First-principles data

Formula & Case & Method & Remark & Electronic energy of the first transition state relative to the separated reactants (Ge-O forms and Ge-Ge breaks) [kJ/mol] \\
\hline
wet-etch step in which OH⁻ breaks the Ge-Ge bond of GeH-Ge at a corner of a ten-atom germanium cluster terminated by H (cluster model of the (111) Ge face), in aqueous solution & 3 further explicit waters, etchant at 1 mol/L, direct path with no adduct & ωB97M-V/SMD//B3LYP-D4 & this method missed its lab check; no saddle was found, so a constrained structure stands in for it & 23.0 \\